Simulation summary

With HSE06 at r²SCAN's lattice, we obtain for the titanium–hydrogen complex (Ti_Mg–H_i) in B1 magnesia (trigonal C_3v center, charge q = 0) a H–Ti bond length at the defect of 1.618 angstrom.